Calculated properties

| Formula | System | Theory | Remark | Bond length C-H [Å] | Bond length C-C [Å] | Height above the adsorbate-free surface's top heavy atom [Å] |
|---|---|---|---|---|---|---|
| OH-terminated α-cristobalite SiO$_{2}$(101) bearing 4.9 single Si–OH groups per square nanometer | C atom (in C8H20HfN2; bonded to 3 H and C; one of 4 alike) of the adsorbed product of the step O-Hf(NEt2)3* + H → O-Hf(NEt2)2* + HNEt2 (earlier: Hf(NEt2)4 binds at O-H and loses NEt2 as HNEt2), adsorbed at an areal density of 0.61/nm² | r²SCAN+rVV10 | the product may have lower forms | 1.09 | 1.53 | 4.9 |
| AlN(0001) slab with a mixed top termination of 75% Al–OH and 25% Al–H$_{2}$O | C atom (in C2H3O2; bonded to 3 H and C) of reacted acetic acid (split into C2H3O2 (on Al) and H (on O)), adsorbed at an areal density of 1.00/nm² | r²SCAN+rVV10 | the slab has an unscreened polarization field; the surface is metastable, as it has a lower form; other products may be lower | 1.09 | 1.49 | 2.2 |